According to rev-vdW-DF2, Ge on the Al site (site 2 of 2) in Co$_4$GaAl$_3$ (No. 47) (1 out of 12) has a density of electronic states g(E) within roughly 0.4 eV on either side of the Fermi level of 0.593 states/eV per atom.
At the hybrid DFT (HSE06) level, CaLa$_2$Ni$_4$Ga$_2$ (No. 12) shows a density of electronic states g(E) within roughly 0.4 eV on either side of the Fermi level of 0.470 states/eV per atom.
At the GW (G₀W₀@r2SCAN) level, Ga4AlIn5P4Sb6 (Cm) shows a computed E$_g$ of 0.7 eV.
At the DFT (LDA) level, Au3Ag7In2 (P2/m) shows a density of electronic states g(E) within roughly 0.4 eV on either side of the Fermi level of 0.319 states/eV per atom.
According to HSE12s, Cu substituting for Fe in FeRhNi2 (P4/mmm) (25% Cu) has a density of electronic states g(E) within roughly 0.4 eV on either side of the Fermi level of 0.359 states/eV per atom, a near-E$_F$ spin polarization of -45.85 %, a net spin magnetisation per cell of 21.3 Bohr magnetons and a highest spin magnetic moment among all atomic sites of 3.701 Bohr magnetons.
According to r2SCAN+rVV10, Ti$_2$NbB$_4$ (No. 71) has a density of electronic states g(E) within roughly 0.4 eV on either side of the Fermi level of 0.284 states/eV per atom.
At the DFT-PBEsol level, a neutral Zr vacancy defect (site 1 of 2) in HfZrC$_2$ (No. 164) (36-atom supercell) shows a density of electronic states g(E) within roughly 0.4 eV on either side of the Fermi level of 0.299 states/eV per atom.
According to AM05, FeCo3 (Pm-3m) (remark: doubtful: it includes the strain energy of another functional's geometry) has a ΔE$_{mix}$ vs. Fm-3m Fe and Fm-3m Co of -3.188 meV per atom.